Simulation summary

breakdown of CCH2CCHCHCC already adsorbed on iridium (100) into CCHCHCC* and CH2C* was studied in RPBE//rev-vdW-DF2 (remark: the barrier may be too low, as DFT didn't follow the whole path), where its barrier height from the adsorbed reactant to the transition state equals 1.10 eV. Within RPBE//rev-vdW-DF2, the elementary step (CH3)2NNH2* → N(CH3)2* + NH2* over Ru(0001) in the presence of 4.9 preadsorbed C2H5 species per nm² (supercell area of 1.02 nm²) (remark: the layer has a lower arrangement that the search missed; the barrier may be too high, as the path starts above the reactants' lowest state; the search may have missed a lower arrangement of the layer; the reactant is unbound in this method, so this means little) is found to have a barrier height from the adsorbed reactant to the transition state of 1.12 eV.